Q: What does BEEF-vdW give for the (110) surface of CuSn2 (Fm-3m) (11.3 Å film) (remark: doubtful: it includes the strain energy of another functional's geometry)?
A: The surface energy σ is 0.44 J m-2.

Q: What does HISS give for the orthorhombic K<sub>3</sub>NbSe<sub>2</sub>Te<sub>2</sub> (110) surface (Fmm2) (8.1 Å thick layer) (remark: doubtful: it includes the strain energy of another functional's geometry)?
A: The surface energy σ is 0.17 J m-2.

Q: What does HSE06 give for the (110) surface of RuCo2GeSi2 (P4mm) (4.1 Å film) (remark: doubtful: it includes the strain energy of another functional's geometry)?
A: The surface energy σ is 1.28 J m-2.

Task: estimate the PBEsol result for the tetragonal Ni<sub>7</sub>Ge<sub>2</sub>Si (100) surface (I4/mmm) (7.2 Å thick layer).
Answer: surface energy σ 1.64 J m-2